Q: What does DFT (r2SCAN) give for RuCu9Al2 (#164) (at a pressure of 7.5 GPa)?
A: The lattice constant a is 4.036 Å, the unit-cell parameter c is 9.885 Å, the density is 8.655 g/cm3, the nearest-neighbor distance averaged over all atoms is 2.440 Å, the distance from copper to the closest atom in its first coordination shell is 2.416 Å and the largest Cu–ligand distance in the first coordination shell is 2.860 Å.

Task: estimate the DFT (PBE) result for beta-trigermanium tetranitride (+1% [0001] uniaxial strain).
Answer: lattice constant a 8.106 Å, unit-cell parameter c 3.142 Å, density 5.087 g/cm3, nearest-neighbor distance averaged over all atoms 1.855 Å, distance from nitrogen to the closest atom in its first coordination shell 1.850 Å and largest N–ligand distance in the first coordination shell 1.863 Å
In experiments on unstrained Ge3N4 (hexagonal), the density is 5.25 g/cm³ (powder, 298 K). In experiments on unstrained Ge3N4 (β, P63/m), a = 8.038, c = 3.074 Å.

Q: What does DFT (PBEsol) give for La3Ru4Fe4B6 (#42)?
A: The lattice constant a is 5.297 Å, the lattice parameter b is 9.745 Å, the unit-cell parameter c is 16.80 Å, the density is 8.498 g/cm3 and the nearest-neighbor distance averaged over all atoms is 2.223 Å.

Task: estimate the DFT (PBEsol) result for ZrMoN2 (P-3m1).
Answer: lattice constant a 2.937 Å, unit-cell parameter c 5.811 Å, density 8.231 g/cm3 and nearest-neighbor distance averaged over all atoms 2.207 Å